DFT results

[RPBE//rev-vdW-DF2] adlayer of MoCp on Si-terminated tetragonal MoSi2(112), slab cell with a surface area of 1.65 nm² (remark: not checked against measurements; a forced packing, past saturation): mean formation energy per adsorbate at 4.2 per nm², against Mo(s), CH4(g) and H2(g) = 6.02 eV, mean formation energy per adsorbate at 4.8 per nm², against Mo(s), CH4(g) and H2(g) = 6.71 eV
[rev-vdW-DF2] an adlayer of SiCl on Mo(111), 1.2 nm² cell (remark: at best metastable in rev-vdW-DF2): coverage-dependent average formation energy per adsorbate, θ = 9.2 nm⁻², relative to SiH4, HCl and H2 in the gas phase = -2.52 eV, coverage-dependent average formation energy per adsorbate, θ = 11.6 nm⁻², relative to SiH4, HCl and H2 in the gas phase = -2.08 eV